First-principles data

According to HSE06 hybrid DFT, a nearest-neighbor Ti_Si–Si_C pair in 4H-SiC (4H polytype, charge +1, spin 1/2, on the quasi-cubic site of C and the quasi-cubic site of Si, about C3v symmetry, nucleus: C with 4 Si at 1.88 to 1.89 Å, 3.31 Å from the atom with the most spin, mean of 3 alike) has a ¹³C Fermi contact term a of 7.86 MHz, a dipolar part of the ¹³C hyperfine interaction, (A∥ − A_iso)/2 of 2.82 MHz, an atomic spin population (Voronoi partitioning) of 0.026 electrons, a s-projected spin magnetization within the atom's PAW sphere of 0.002 electrons and a p contribution to the site's PAW-sphere spin magnetisation of 0.015 electrons.